[r2SCAN+rVV10] amorphous SiO2 with 4.1 OH per nm², band of the scissor of CH2 bonded to C and N (mixed with the antisymmetric deformation of CH3 bonded to N; the higher in wavenumber of 2 such; one mode per cell) at the reacting site before the step O-H* + O-Hf(NEtMe)3* → (O)2Hf(NEtMe)2* + HNEtMe (earlier: Hf(NEtMe)4 binds at O-H and loses NEtMe as HNEtMe), 1.5 nm² cell (remark: one small patch, and a learned potential made the glass): relative contribution of the named vibration to the band = 60 %
[r2SCAN+rVV10] (2×1)-reconstructed Si(100) surface with each dimer atom capped by a single H, band of the rock of CH3 bonded to Si (mixed with the antisymmetric Si-C stretch of CH3 bonded to Si; the 2nd highest in wavenumber of 3 such; 2 modes per cell) at the reacting site after the step Si-H* + SiMe3Cl → Si-SiMe3* + HCl, cell area 1.2 nm² (remark: the product may have lower forms): relative contribution of the named vibration to the band = 57 %
[r2SCAN+rVV10] hydroxylated monoclinic HfO2(001), with 7.6 bridging OH per nm², band of the bend of OH bonded to two Hf (mixed with the bend of OH bonded to three Hf; the 4th highest in wavenumber of 5 such; one mode per cell) at the reacting site after the step O-H* + HfCl4 → O-HfCl3* + HCl, 1.1 nm² cell (remark: the product may have lower forms; less sure, as it couples to atoms that were held): relative contribution of the named vibration to the band = 51 %